Within r2SCAN, Ta diffusion by exchange with a vacancy in TiSi2 (Cmcm) (on the Ti site, paired with a V_Ti, axes a < c < b) (remark: not checked against measurements) is found to have a solute–vacancy binding enthalpy at 0 K (positive when the pair is bound) of 0.18 eV.

a short-circuited TiN(111)/Al0.67Sc0.33N(0001)/TiN(111) capacitor with a wurtzite film and Ti-terminated electrodes (8 cation planes thick, ordered alloy with zigzag chains of the rarer cation, rock-salt TiN strained to fit the film, single domain, with 1/3 O added for each outermost cation at its top interface, polarized away from the top interface) was studied in spin-polarized r2SCAN+rVV10 on geometries relaxed without spin (remark: the same calculation in HSE06 missed its lab check; the electrode is strained by up to 5.6%; an interface reacted; sensitive to spin; carriers spilled into the film in r2SCAN+rVV10, so barriers and fields reflect a pinned band edge, not the interface), where its electron Schottky barrier height with polarization pointing away from the interface equals -0.11 eV, its n-type SBH (polarization into the interface) equals 1.81 eV, its hole barrier height for polarization directed away from the interface equals 3.56 eV and its hole injection barrier at the electrode to which the polarization points equals 1.64 eV.